Simulation summary

r²SCAN predicts that Sc$_3$TiNi$_8$ (R3m, no. 160) has a principal EFG component V$_{zz}$ at the Ti site of -0.16 ×10²¹ V/m², an EFG asymmetry parameter η at the Ti site of 0.00, an absolute value of eQV_zz/h at the titanium nucleus of 0.966 MHz and a highest nuclear quadrupole resonance frequency of titanium of 0.207 MHz.
r²SCAN+rVV10 gives RbEuCl$_3$ (Pnma, no. 62) a formation enthalpy of -2.60 eV per atom.
r²SCAN predicts that K$_2$HgF$_5$ (C2/c, no. 15) has a principal EFG component V$_{zz}$ at the K site of -1.41 ×10²¹ V/m², an EFG asymmetry parameter η at the K site of 0.98, an absolute value of eQV_zz/h at the potassium nucleus of 2.05 MHz and a highest nuclear quadrupole resonance frequency of potassium of 1.18 MHz.
r²SCAN predicts that LaSc4Ag5 (P4/mmm) has a hyperbolic spectral bandwidth Δ(ħω) of 0.00 eV and an average interband ε₂ between 800 and 2500 nm of 26.
r²SCAN predicts that MnAs$_4$ (C2/m, no. 12) has a Drude plasma frequency of 2.56 eV, an rms Fermi velocity ⟨v_F²⟩^(1/2) of 3.85 ×10⁵ m/s, a ρλ of 33.0 ×10⁻¹⁶ Ω m², a minimum plasma frequency of 1.17 eV, a largest principal plasma frequency of 3.42 eV and a product of resistivity and electron mean free path along the most favourable axis of 19.0 ×10⁻¹⁶ Ω m².
r²SCAN predicts that YFe$_2$As$_2$ (I4/mmm, no. 139) has a formation enthalpy of -0.62 eV per atom.
r²SCAN predicts that FePtCu (P2$_1$/m, no. 11) has a C$_{46}$ of 2.7 GPa.
r²SCAN shifted to the HSE06 gap predicts that GeS (P2$_1$2$_1$2$_1$, no. 19) has a calculated offset of the absorption onset above the band gap of 0.16 eV, an E$_{onset}$ (direct absorption, α = 10/μm) of 2.64 eV, an α$_{dir}$(589 nm) of 1.8 per μm and a η$_{max}$ of an ideal 0.5 μm thick solar cell (direct transitions only) of 22.0 %.
r²SCAN+U predicts that Rb2CrF5 (Pnma) has a bulk-to-shear modulus ratio of 1.72, a P-wave velocity V$_P$ of 4.10 km s⁻¹, a shear-wave speed c$_s$ of 2.34 km s⁻¹, a Debye-averaged speed of sound of 2.61 km s⁻¹, a characteristic Debye temperature Θ of 307 K and a κ$_{ph}$,min of 0.77 W/mK.
r²SCAN predicts that SrLaPt$_2$As$_2$ (P$\bar{3}$m1, no. 164) has an average interband ε₂ between 800 and 2500 nm of 19.
r²SCAN predicts that Y5Rh4Pt (P4/mmm) (remark: metallic, and in good metals electrons carry most of the heat) has a bulk-to-shear modulus ratio of 3.55, a P-wave velocity V$_P$ of 4.33 km s⁻¹, a shear-wave speed c$_s$ of 1.96 km s⁻¹, a Debye-averaged speed of sound of 2.21 km s⁻¹, a characteristic Debye temperature Θ of 241 K and a κ$_{ph}$,min of 0.62 W/mK.
r²SCAN predicts that langbeinite (K$_2$Mg$_2$(SO$_4$)$_3$) has an energy spacing of the two uppermost valence bands of 0.00 eV.